[Ba(C6H4O2)(H2O)8] species in an aqueous medium, distorted bicapped square antiprismatic, singlet, ligand bound by 2 phenolic O; ligand, in any protonation state: catecholate
functional: ωB97M-V/SMD//B3LYP-D4 with no outer waters
Ba partial atomic charge (IAO): 1.83 e
intrinsic atomic orbital charge on the catecholate ligand: -1.55 e
mean IAO partial charge on the H₂O ligands: -0.04 e
IAO charge on the most positive H: 0.422 e

aqueous [Ba(C6H5O7)(H2O)5]⁻, distorted dodecahedral, singlet, ligand bound by 1 alcohol OH and 2 carboxyl O, protonated at coordinated alcohol O; ligand, in any protonation state: citrate
functional: ωB97M-V/SMD//B3LYP-D4 with no outer waters
Ba partial atomic charge (IAO): 1.82 e
intrinsic atomic orbital charge on the citrate ligand: -2.81 e
mean IAO partial charge on the H₂O ligands: 0.00 e
IAO charge on the most positive H: 0.423 e